{"formula": "low quartz (SiO2)", "case": "interstitial Cu, charge 0, spin 1/2, about C2 symmetry", "xc": "DFT-HSE06", "remark": "this charge is never the stable one", "net spin on all the Cu atoms [electrons]": 0.35, "net spin on all the O atoms [electrons]": 0.45, "net spin on all the Si atoms [electrons]": 0.20}